Simulation summary

monoclinic HfO₂, point defect La_Hf, total magnetic moment 3 μB for q = +2 and 2 μB for q = +1
functional: DD-r2SCAN
remark: the same atoms are lower as another defect; the host also self-traps holes; such values missed their lab check
vertical photoionization energy (hole release from charge +2): 2.10 eV

InGaZnO₄ (space group P2/m, #10), point defect Co_Ga, ordered cations, spin moment of 4 μB in the 0 charge state and 3 μB in the -1 charge state
functional: r2SCAN
remark: such energies were too low in their lab check
vertical photoionization energy (electron release from charge -1): 1.08 eV
vertical emission energy if radiative (hole capture at charge -1): 0.72 eV

hexagonal GaN, point defect Nb_Ga, total magnetic moment 1 μB for q = +1 and 2 μB for q = 0
functional: r2SCAN
remark: one charge would lose its carrier to a band; such energies were too low in their lab check
vertical photoionization energy (electron release from charge 0): 0.44 eV
vertical emission energy if radiative (hole capture at charge 0): 1.92 eV

monoclinic ZrO₂, point defect Te_O, 3-fold Zr-coordinated O site, mean distance 2.09 Å, total magnetic moment 0 μB for q = 0 and 1 μB for q = -1
functional: HSE06
remark: such energies were too low in their lab check
vertical photoionization energy (electron release from charge -1): 1.22 eV

β-Si₃N₄, point defect Hf_Si, total magnetic moment 1 μB for q = -1 and 0 μB for q = -2
functional: HISS
remark: such values missed their lab check
vertical photoionization energy (electron release from charge -2): 2.66 eV
vertical emission energy if radiative (hole capture at charge -2): 3.97 eV

beta-Ga₂O₃ (space group C2/m, #12), point defect Cr_Ga, 6-fold O-coordinated Ga site, mean distance 2.00 Å, total magnetic moment 2 μB for q = +1 and 3 μB for q = 0
functional: r2SCAN
remark: the host also self-traps holes; such energies were too low in their lab check
vertical photoionization energy (hole release from charge +1): 1.65 eV

α-Al₂O₃, point defect Ir_Al, total magnetic moment 1 μB for q = -1 and 2 μB for q = -2
functional: r2SCAN
remark: one charge is never the lowest (negative U); the spin is unsure; such energies were too low in their lab check
vertical photoionization energy (electron release from charge -2): 2.69 eV
vertical emission energy if radiative (hole capture at charge -2): 4.46 eV

alpha-quartz SiO₂, (Ga_Si + Hᵢ) complex, overall spin moment 1 μB when the defect charge is -1, 0 μB when it is -2, metastable arrangement when it is -2
functional: r2SCAN
remark: it has rearranged away from the named sites; one charge is never the lowest (negative U); the pair isn't bound at some charges; such energies were too low in their lab check
vertical photoionization energy (electron release from charge -2): 3.05 eV
vertical emission energy if radiative (hole capture at charge -2): 3.56 eV

diamond cubic Si, (Al_Si + V_Si) complex, total magnetic moment 2 μB for q = -1 and 1 μB for q = -2
functional: HISS
remark: the spin is unsure; it has rearranged away from the named sites; such values missed their lab check
vertical photoionization energy (electron release from charge -2): 0.38 eV
vertical emission energy if radiative (hole capture at charge -2): 1.04 eV

hexagonal La2O3 (space group P-3m1), Zn on La's site, net spin 1 μB at charge -2 and 0 μB at charge -3
functional: DD-r2SCAN
remark: one charge is never the lowest (negative U); such values missed their lab check
vertical photoionization energy (electron release from charge -3): 2.67 eV